At the rVV10 level, a 2D sheet of AgP$_2$F$_{12}$ in P-1, triclinic (2 layers) shows a work function of 9.59 eV.